Compound, Space group, Case, Theory, Work function [eV], experimental value
K2NiP, Cmcm, (100) surface, r2SCAN, 1.6, -
Mo4CH2, Pbam, (010) surface, r2SCAN, 4.0, -
tetragonal Ti-Mo-Fe-Sn compound Ti2MoFe4Sn, "P4/mmm, tetragonal", (102) facet, r2SCAN, 4.0, -
tetragonal Cr2B, -, "(112) facet, without spin polarization", r2SCAN, 4.0, Cr2B (phase not stated): work function 2.58 eV (298 K)
cubic Cu-Zn compound CuZn, "P213, cubic", (100) facet, r2SCAN, 4.5, -
CeSiC2, I-42d, (310) surface, r2SCAN, 2.8, -
tetragonal Ni-Pd-Cu compound NiPd2Cu, "P4/mmm, tetragonal", (212) facet, PBEsol, 5.0, -
Hf2TiNi9, R-3m, "(10-11) surface, no spin", r2SCAN, 4.6, -
orthorhombic CoRhGe (cobalt rhodium germanide), "Cmcm, orthorhombic", (001) facet, r2SCAN, 4.4, -
MnNi2, I4/mmm, (110) surface, r2SCAN, 4.5, -
trigonal Nb4Mn6CoSi (niobium manganese cobalt silicide), "P-3m1, trigonal", "(0001) facet, without spin polarization", PBEsol, 4.0, -
tetragonal Ni-Pd-Cu compound Ni5Pd2Cu, "P4/mmm, tetragonal", (103) facet, PBEsol, 5.0, -
tetragonal Mg2CoRh5B2 (magnesium cobalt rhodium boride), "P4/mbm, tetragonal", (110) facet, r2SCAN, 4.4, -
TiNb4Te8, P63/mmc, (0001) surface, r2SCAN+rVV10, 3.8, -
rhombohedral Fe-Co-Rh compound Fe7CoRh6, "R-3, rhombohedral", (14-50) facet, r2SCAN, 4.7, -
cubic Nb-V-In compound NbV2In, "Fm-3m, cubic", (110) facet, PBEsol, 4.6, -